Simulation summary

When Mn2La3N5 (Immm, No. 71) is calculated with HSE12s (remark: not the ground state), the net magnetization is 0.80 μB per atom.
We ran r2SCAN+SOC on the point defect Ag_Bi[0] in BiAgPd6 (P4/mmm, No. 123) (32-atom supercell, elemental reference states) (remark: doubtful: it includes the strain energy of another functional's geometry) and found that its formation energy E_f is 0.88 eV.
We ran r2SCAN on the point defect Ca_Sn[0] in SnCaK2O4 (P2/m, No. 10) (32-atom simulation cell) and found that its net spin magnetic moment per cell is 2 Bohr magnetons and its maximum site-projected spin moment is 0.495 Bohr magnetons.
When the point defect Mg_Ti in Al6CuTi (P4/mmm, No. 123) (sublattice concentration 1/4) is calculated with BLYP (remark: doubtful: it includes the strain energy of another functional's geometry), the ΔE_sub is 1.02 eV.
We ran PBEsol on the point defect As_Sb[0] in Ni4Zr3Sb2As2 (Fmm2, No. 42) (33-atom supercell, elemental reference states) and found that its formation energy E_f is -0.26 eV.
We ran CAM-B3LYP on the point defect S_Se (site 1 of 3) in AgLa3SiSe7 (P63, No. 173) (sublattice concentration 1/28) and found that its calculated widest DOS gap near the Fermi level EF is 5.381 eV and its calculated occupied-unoccupied gap is 5.381 eV.
We ran LDA on W3MoS5Te3 (P1) and found that its calculated widest DOS gap near the Fermi level EF is 0.706 eV and its calculated occupied-unoccupied gap is 0.706 eV.
When a (010)-oriented surface of Ga5Co6Ge (Cmmm, No. 65) (film 12.1 angstroms in thickness) is calculated with r2SCAN (remark: doubtful), the work function Φ is 4.74 eV.